DFT results

Co14IrPt [#123] / r2SCAN / Co 3d projected DOS at the Fermi level (states/eV per Co atom): 0.66 / Ir 5d projected DOS at the Fermi level (states/eV per Ir atom): 0.62 / Pt 5d projected DOS at the Fermi level (states/eV per Pt atom): 0.42
Al4In2La3 [#12] / r2SCAN / La 5d projected DOS at the Fermi level (states/eV per La atom): 0.91 / La 4f projected DOS at the Fermi level (states/eV per La atom): 0.056 / In 5s projected DOS at the Fermi level (states/eV per In atom): 0.011 / In 5p projected DOS at the Fermi level (states/eV per In atom): 0.20 / Al 3p projected DOS at the Fermi level (states/eV per Al atom): 0.25
Ce2MoN6Ta [#14] / r2SCAN / Ce 5d projected DOS at the Fermi level (states/eV per Ce atom): 0.053 / Ce 4f projected DOS at the Fermi level (states/eV per Ce atom): 1.15 / Ta 5d projected DOS at the Fermi level (states/eV per Ta atom): 0.28 / Mo 4d projected DOS at the Fermi level (states/eV per Mo atom): 0.82 / N 2p projected DOS at the Fermi level (states/eV per N atom): 0.075
AsTe5Zr4 [#12] / r2SCAN+rVV10 / Zr 4d projected DOS at the Fermi level (states/eV per Zr atom): 0.67 / As 4s projected DOS at the Fermi level (states/eV per As atom): 0.005 / As 4p projected DOS at the Fermi level (states/eV per As atom): 0.035 / Te 5s projected DOS at the Fermi level (states/eV per Te atom): 0.004 / Te 5p projected DOS at the Fermi level (states/eV per Te atom): 0.15